DFT results

α-cristobalite SiO2(101) with 4.9 single silanols per nm², surface O atom (bonded to Si, and to Al of the adsorbate; 0.3 Å below the adsorbate-free surface's top heavy atom) beside the adsorbed product of the step O-AlEt2* + O3 → O-AlEt(CH2CH2-OOOH)* (earlier: AlEt3 monomer binds at O-H and loses Et as C2H6), coverage 0.61 per nm² | r2SCAN+rVV10 (remark: the product may have lower forms) | bond distance R(O–Si) 1.59 Å | O–Al bond length to the adsorbate 1.75 Å